## AgCl6CsSn (#149)
HSEsol results
remark: doubtful
harmonic mean of the directional hole effective masses: 5.142 m_e

## stannite-type CZTSe, In substituting for Cu (InCu), on 1 of 10 sublattice sites
r²SCAN results
length of lattice vector a: 5.770 angstrom
unit-cell parameter c: 11.46 angstrom
average of the 4 shortest interatomic distances from the doping site: 2.614 angstrom
lattice volume change on a per-atom basis: 3.131 %